1. gaseous ZrCpH, name: (cyclopentadienyl)hydridozirconium: ωB97M-V//ωB97X-D3(BJ) (remark: the singlet is spin-contaminated, so the true gap is probably about twice this) electronic energy of the singlet state with respect to the triplet state 0.10 eV
2. In-Ga-Zn oxide (amorphous, 2:1:2 metal atomic ratio), Zn atom (bonded to 4 O; 3.91 Å from the defect) at an O vacancy holding one H (charge -1; as H on metal; the missing O was bonded to 3 In and 1 Ga; nearest metals Ga at 1.6 Å, In at 2.2 Å, In at 2.4 Å, In at 2.5 Å and Ga at 3.4 Å): LAK on r²SCAN geometries (remark: such values missed their lab check; a learned potential made the glass; it may ionize in a larger cell; metals trap two of the electrons, and in HSE06 such forms are almost never as stable as charge +1; includes a lasting rearrangement of the glass) C_Q(⁶⁷Zn) 19.5 MHz
3. hydroxylated α-Al2O3(0001) (15.3 bridging OH/nm²), Cl atom (in ClHSi; bonded to Si) of the adsorbed product of the step O-H* + O-SiHCl2* → (O)2SiHCl* + HCl (earlier: SiHCl3 binds at O-H and loses Cl as HCl), adsorbed at an areal density of 0.73/nm²: HSE06 ΔSCF on r²SCAN+rVV10 geometries (remark: not checked against measurements; the product may have lower forms) Cl 2p3/2 binding energy shift relative to Cl bonded to Si in gas-phase SiHCl3 -3.09 eV
4. amorphous SiO2 surface with 4.1 OH groups per nm², band of the Hf-N stretch of N bonded to two C and Hf (mixed with the skeletal bend at N bonded to two C and Hf; one mode per cell) at the reacting site after the step O-H* + O-Hf(C5H5)(NMe2)2* → (O)2Hf(C5H5)(NMe2)* + HNMe2 (earlier: HfCp(NMe2)3 binds at O-H and loses NMe2 as HNMe2), 1.5 nm² supercell: r²SCAN+rVV10 (remark: not checked against measurements; one small patch, and a learned potential made the glass; the product may have lower forms; less sure, as it couples to atoms that were held) out-of-plane IR intensity per cell 1.6 km/mol
5. a shorted capacitor of polar (Pca21) Hf0.5Zr0.5O2 (001) between W(110) electrodes, 8 cation planes thick, ordered alloy, at -1% biaxial strain, bcc W strained to fit the film, abrupt single-domain model, polarization counted from cubic fluorite, planes counted from the interface that the polarization points away from: r²SCAN+rVV10 (remark: not checked against measurements) local density of states at the Fermi energy in cation plane 7 0.0076 per eV per cation, local density of states at the Fermi energy in cation plane 8 0.20 per eV per cation
6. clean tungsten (110) surface, reaction MoCl5 → MoCl4* + Cl* at a full inhibitor layer of tris(dimethylamino)(methyl)silane (bound by SiMe(NMe2)3 → SiC5H15N2* + C2H6N*; 1.3 per nm²), less one molecule per cell,, 1.48 nm² supercell, gas pressure 10 Pa: transition-state theory on optB88-vdW//r²SCAN+rVV10 (remark: not checked against measurements; with estimated vibrations) Arrhenius activation energy referenced to the adsorbed state at 400 °C 0.60 eV, log10 of the first-order rate constant for reaction of the adsorbed species, in s⁻¹, at 400 °C 8.7, lg(r_f / s⁻¹) per site, reverse reaction excluded, T = 400 °C 4.1
7. zinc-blende boron monoarsenide, V_B–H_i pair, most stable configuration of each charge state: HSE06 hybrid DFT (remark: not checked against measurements) defect relaxation volume in charge state -1 at E_F = E_VBM 1.7 Å3, relaxation volume at charge -1, Fermi level at the bottom of the conduction band 2.7 Å3, (dE_f/dε_∥)_min over orientations, (001) biaxial strain, tension positive, q = -1, E_F = E_VBM -54 meV/%, (dE_f/dε_∥)_max over orientations, (001) biaxial strain, tension positive, q = -1, E_F = E_VBM 40 meV/%, dE_f/dε for uniaxial stress ∥ [110] (ε > 0 in tension, q = -1, E_F = E_VBM, min. over orientations) -28 meV/%, upper limit over orientations of the formation energy vs. tensile strain slope, uniaxial stress along [110], charge -1, Fermi energy at the valence band edge 53 meV/%
8. Si2H6 adsorbed on Si-terminated TiSi(210) (axes b < c < a): detailed balance with unit sticking on optB88-vdW//rev-vdW-DF2 (remark: the same calculation in rev-vdW-DF2 missed its lab check on binding energies; an adsorbate has partly split) log10 k_des (s⁻¹) at 200 °C -0.3, log10 k_des (s⁻¹) at 300 °C 2.8, log10 k_des (s⁻¹) at 400 °C 5.0